[HSE] BN in F-43m, interstitial Ar: d_min(Ar–N), q = +2 = 1.68 angstrom, d_min(Ar–B), q = +1 = 1.58 angstrom, d_min(Ar–B), q = 0 = 1.49 angstrom, d_min(Ar–B), q = -2 = 1.58 angstrom